| formula | system | method | remark | result |
|---|---|---|---|---|
| amorphous SiO$_2$ after drying, with 1.4 free OH/nm² and exposed, strained Si centers | Hf atom (in F2Hf; bonded to 2 F, and to 3 O of the surface) of reacted HfF4 (split into F2Hf (on O) and 2 × F (on Si)), adsorption density 0.69 nm⁻² | r²SCAN+rVV10 | one small patch, and a learned potential made the glass; the surface is metastable, as it has a lower form; other products may be lower | shortest bond length Hf-F 1.90 Å; longest bond length Hf-F 1.91 Å; shortest bond length Hf-O (to the surface) 1.94 Å; longest bond length Hf-O (to the surface) 2.44 Å; height above the adsorbate-free surface's top heavy atom 0.0 Å |
| fluorinated m-HfO$_2$($\bar{1}$11) slab with 18.3 F atoms per nm² of surface | surface Hf atom (bonded to 3 F and 4 O; 2.7 Å below the surface's top heavy atom; one of 3 alike) | r²SCAN+rVV10 | the surface is metastable, as it has a lower form | shortest bond length Hf-F 2.01 Å; longest bond length Hf-F 2.18 Å; shortest bond length Hf-O 2.06 Å; longest bond length Hf-O 2.12 Å |